a-SiO₂ slab with 4.1 surface OH per nm², reaction WF6 → WF5* + F* at a full inhibitor layer of (dimethylamino)trimethylsilane (bound by SiMe3(NMe2) + H* → SiC3H9* + C2H7N; 2.8 per nm²), less one molecule per cell,, supercell area of 1.45 nm² / r2SCAN+rVV10 (remark: an unconfirmed saddle; one patch of a glass that a learned potential made; the slab has a lower form) / interatomic distance between the reacting tungsten and oxygen atoms at the transition state 1.93 Å / interatomic distance between the reacting fluorine and silicon atoms at the transition state 1.66 Å / interatomic distance between the reacting tungsten and fluorine atoms at the transition state 2.30 Å / interatomic distance between the reacting oxygen and silicon atoms at the transition state 2.27 Å